formula	case	functional	⟨d(O–Mo)⟩ for bonds to the surface [Å]	⟨d(P–Mo)⟩ for bonds to the surface [Å]	⟨d(C–Mo)⟩ for bonds to the surface [Å]	mean Bader charge of the largest adsorbed fragment of a molecule [e]	shift in the slab cell's dipole moment on inhibitor coverage, relative to the uninhibited surface (positive end towards vacuum counted as positive) [e Å]
bare Mo(110) slab	full inhibitor layer of phenylphosphonic acid (bound by PhPO3H2 → PC6H6O3* + ½ H2), A = 1.54 nm², θ = 2.0 molecules nm⁻²	r2SCAN+rVV10	2.24	3.06	2.45	-1.95	1.10